Calculated properties

When an In atom (bonded to 5 O; 3.95 Å from the defect) at interstitial H (charge -1; as a hydroxyl; nearest metals Zn at 2.4 Å, Zn at 2.4 Å, Zn at 2.6 Å, In at 2.9 Å and In at 3.0 Å) in amorphous indium gallium zinc oxide with an atomic ratio of In:Ga:Zn = 2:1:2 is calculated with HSE06 on r²SCAN geometries (remark: such values missed their lab check, which had only other elements; a learned potential made the glass; it may ionize in a larger cell; metals trap two of the electrons, and in HSE06 such forms are almost never as stable as charge +1; includes a lasting rearrangement of the glass), the ¹¹⁵In C_Q is -294 MHz.
When an In atom (bonded to 5 O at 2.04 to 2.20 Å) in amorphous In-Ga-Zn oxide (In:Ga:Zn = 5:1:3) (defect-free, quenched sample 4) is calculated with LAK on r²SCAN geometries (remark: such values missed their lab check, which had only other elements; a learned potential made the glass), the ¹¹⁵In C_Q is 408 MHz.